At the r2SCAN+rVV10 level, MoCl5 adsorbed on a full inhibitor layer of butanal (bound by butanal → C4H7O* + ½ H2; 3.8 per nm²), less one molecule per cell, on bare Ru(0001) (1.57 nm² cell) (remark: the inhibitors move aside, over an unknown barrier) shows a shortest distance from the molecule's Cl to the surface's Ru of 2.41 angstrom, a shortest distance from the molecule's Mo to the surface's Ru of 2.34 angstrom, a precursor Mo height relative to the top of the undisturbed layer (highest heavy atom) of -2.2 angstrom and a Bader charge of the adsorbate of -1.21 e. At the r2SCAN+rVV10 level, MoCl5 adsorbed on a full inhibitor layer of acetic acid (bound by AcOH + OH* → C2H3O2* + H2O; 3.8 per nm²) on disordered RuO2 layer on Ru(0001), with 3.8 OH per nm² (a model of ruthenium's native oxide) (1.57 nm² cell) (remark: its electronic state is in doubt; one patch of a glass that a learned potential made) shows a shortest distance from the molecule's Cl to the surface's Ru of 2.38 angstrom, a shortest distance from the molecule's Mo to the surface's O of 1.85 angstrom, a precursor Mo height relative to the top of the undisturbed layer (highest heavy atom) of -1.5 angstrom and a Bader charge of the adsorbate of -0.26 e.